{"formula": "selenium-doped 4H-SiC (P6_3mc) with [Se_C] = 7.6×10²⁰ cm⁻³ (1.56% of that sublattice)", "case": "periodic array of neutral dopants, site beside 4 Si (hexagonal), at the undoped r2SCAN lattice, lowest competing form, site symmetry 3m", "xc": "r²SCAN", "remark": "not checked against measurements", "energy relative to the preferred form with site symmetry m [eV]": 0.21, "average bond length around Se [angstrom]": 2.272, "shortest Se nearest-neighbor distance [angstrom]": 2.253, "max. Se NN distance [angstrom]": 2.278, "Se off-center displacement [angstrom]": 0.04}
{"formula": "β-phase Ga₂O₃ (C2/m) doped on Ga sites to Ta/(Ta + Ga) = 2.5 at.% (9.5×10²⁰ Ta atoms/cm³)", "case": "periodic array of neutral dopants, site beside 6 O, at the undoped r2SCAN lattice, a competing form, moved to the site beside 4 O, site symmetry m", "xc": "r²SCAN", "remark": "not checked against measurements", "energy relative to the preferred form with site symmetry m [eV]": 0.80, "average bond length around Ta [angstrom]": 1.940, "shortest Ta nearest-neighbor distance [angstrom]": 1.872, "max. Ta NN distance [angstrom]": 1.988, "Ta off-center displacement [angstrom]": 0.44, "total magnetic moment per dopant [μ_B]": 0.97}